compound; space group; method; formation energy [eV per atom]
triclinic Ba13LaAcSn13O42; P1; B3LYP; -2.38
orthorhombic SnO(SO4); P212121; HSE06 hybrid DFT; -1.36
tetragonal Ca2ThMoO4(AsO4)(PO4); I41md; r2SCAN meta-GGA; -2.81
cubic FeOsIrGe; F-43m; r2SCAN meta-GGA; 0.01
TiNiSi-type LaPdSn; -; r2SCAN meta-GGA; -0.97
orthorhombic Sr29La2O32; Cmmm; r2SCAN meta-GGA; -3.01
Zr3Ge2O10; I41/a; r2SCAN meta-GGA; -2.98
cubic Rh2Bi; Fm-3m; r2SCAN meta-GGA; 0.09